Simulation summary

(dimethylamino)dimethyl(3,3,3-trifluoropropyl)silane adsorbed on a-HfO2 (6.7 OH/nm²) (1.19 nm² of surface per supercell) was studied in transition-state theory on optB88-vdW//r²SCAN+rVV10 (remark: not checked against measurements; one patch of a glass that a learned potential made), where its Arrhenius activation energy for molecular desorption (250 °C) equals 1.30 eV, its lg(k_des/s⁻¹), molecular desorption, T = 150 °C equals 4.7, its lg(k_des/s⁻¹), molecular desorption, T = 250 °C equals 7.6, its lg(k_des/s⁻¹), molecular desorption, T = 350 °C equals 9.6 and its lg(k_des/s⁻¹), molecular desorption, T = 450 °C equals 11.1.
Within r²SCAN+rVV10, the reaction [C6H6N]* + Ru(acac)2(CO)2 → [C6H6N]Ru(acac)2(CO)* + CO (Ru(acac)2(CO)2 = bis(acetylacetonato)dicarbonylruthenium) at a full inhibitor layer of aniline (bound by aniline → C6H6N* + ½ H2; 4.5 per nm²), less one molecule per cell, on bare TiN(100) slab (1.78 nm² of surface per supercell) is found to have a Ru–N distance between the reacting atoms in the transition state of 2.90 Å and a Ru–C distance between the reacting atoms in the transition state of 2.67 Å.
Tetrakis(dimethylamido)hafnium adsorbed on a full inhibitor layer of phenylphosphonic acid (bound by PhPO3H2 → PC6H6O3* + ½ H2; 2.0 per nm²) on bare W(110) surface (1.48 nm² of surface per supercell) was studied in transition-state theory on rev-vdW-DF2//r²SCAN+rVV10 (remark: not checked against measurements; with estimated vibrations), where its Arrhenius activation energy for molecular desorption (250 °C) equals 0.72 eV, its lg(k_des/s⁻¹), molecular desorption, T = 150 °C equals 10.5 and its lg(k_des/s⁻¹), molecular desorption, T = 250 °C equals 12.2.
The reaction RuO4 → RuO3* + O* at a full inhibitor layer of butanoic acid (bound by nPrCOOH → C4H7O2* + ½ H2; 6.3 per nm²), less one molecule per cell, on bare Ru(0001) surface (cell footprint 1.57 nm², gas pressure set to 10 Pa) was studied in transition-state theory on optB88-vdW//r²SCAN+rVV10 (remark: not checked against measurements; from a constrained structure, not a true saddle; the inhibitors move aside, over an unknown barrier; the rate leaves out the wait in a deeper state, so may be far too fast; the top may be a constrained point on the way into the layer; with estimated vibrations), where its log10(k_rev/s⁻¹) at 250 °C equals -27.8 and its log10 of the fraction of impinging molecules that react at 250 °C equals -3.1.
The reaction Ru(EtCp)* + H2 → RuH(EtCp)* + H* (with that H on an atom that held the fragment) on methylated amorphous SiO2 (a model of SiOCH), with 2.8 Si-CH3 and 1.4 OH per nm², carrying the product of O-H* + Ru(EtCp)(NC4H4) → O-Ru(EtCp)* + pyrrole (1.45 nm² of surface per supercell) was studied in rev-vdW-DF2//r²SCAN+rVV10 (remark: not checked against measurements; one patch of a glass that a learned potential made; the reference surface relaxed to a lower form; the slab may have a lower form), where its activation energy Ea referenced to the adsorbed state equals 1.03 eV, its transition-state energy referenced to the reactants at infinite separation equals 0.56 eV and its reaction energy with the products still adsorbed, referenced to the separated reactants equals 0.51 eV.